First-principles data

the reaction BH2* → BH* + H* on Cu(111) by r²SCAN+rVV10//rev-vdW-DF2 (remark: the same calculation in rev-vdW-DF2 missed its lab check) → activation barrier from the adsorbed reactant 0.50 eV
Al3YN4 (No. 8), B on the Y site, ordered alloy by r²SCAN with HSE06 band edges → highest stable charge 2 e, lowest stable charge 0.00 e
a-InGaZnO4 (cooling rate 270 K/ps), O atom (bonded to 2 In and 1 Ga; 3.90 Å from the defect) at interstitial H (charge -1; as a hydroxyl; nearest metals Zn at 2.2 Å, Zn at 2.3 Å, In at 2.5 Å, In at 2.6 Å and In at 2.7 Å) by LAK on r²SCAN geometries (remark: such values missed their lab check; a learned potential made the glass; metals trap two of the electrons, and in HSE06 such forms are almost never as stable as charge +1; includes a lasting rearrangement of the glass) → quadrupole coupling C_Q of ¹⁷O 4.93 MHz
Ru(CH2CHCHCH)(CO)3 on Ru(0001) by rev-vdW-DF2 (remark: this method missed its lab check) → formation energy (against Ru(s), CH4(g), H2O(g) and H2(g)) 6.33 eV
reaction CH2OH(g) → CH2(g) + OH(g), parent molecule: hydroxymethyl radical by B2GP-PLYP-D3(BJ)//ωB97X-D3(BJ) (remark: not checked against measurements) → bond dissociation energy at 0 K 4.48 eV
first TS of the aqueous Ga(OH)F(H2O)-OGa(OH)2(H2O) + HCl reaction (Ga-O bond breaking, cluster model of Ga2O3), 3 further explicit waters, etchant at 1 mol/L, its parts already together, a path on which the metal first binds the new group; at this point: Ga-Cl forms by ωB97M-V/SMD//B3LYP-D4 → Ga-O Wiberg bond order (bond to the leaving group) 0.49, intrinsic atomic orbital charge on the central Ga 1.41 e, intrinsic atomic orbital charge on the leaving O -0.82 e, Ga-Cl Wiberg bond order (forming bond) 0.17
(2×1) reconstruction of clean Si(001), band of the Ge-H stretch of GeH bonded to three Si (one mode per cell) at the reacting site after the step AsH3(g) → AsH2* + H* (at neighbouring atoms of two dimers in one row (bare Ge and bare Ge)), 2.4 nm² per periodic cell by r²SCAN+rVV10 (remark: the product may have lower forms) → harmonic wavenumber 2090 cm-1, anharmonic wavenumber (Morse estimate) 2009 cm-1, harmonic wavenumber with D in place of H 1488 cm-1
conversion of H2O and GeF3(SnH3) to GeF3(OH) and SnH4 in an aqueous medium, in pure water, 1 M undissociated molecules, continuum solvation only by ωB97M-V/C-PCM//B3LYP-D4 (remark: checked against only a few measurements) → Gibbs energy of reaction at 25 °C 32.6 kJ/mol